Al(C2H5)Br2 adsorbed on Al-terminated γ-TiAl(110)
functional: RPBE//rev-vdW-DF2
remark: the same calculation in rev-vdW-DF2 missed its lab check
adsorption energy (negative if bound): -0.93 eV
formation energy (against Al(s), HBr(g), CH4(g) and H2(g)): -1.43 eV

the gas-phase dissociative ionization e⁻ + ZnH(CF3) → ZnH⁺ + CF3 + 2 e⁻
functional: CCSD(T)//ωB97X-D3(BJ)
remark: not checked against measurements
thermochemical threshold energy at 0 K: 11.13 eV